Simulation summary

Q: What does PBE+D4 give for a (112̄0) slab of lithium aluminum sulfide LiAlS₂ [R3m] (3.8 Å film)?
A: The electron affinity is 2.90 eV.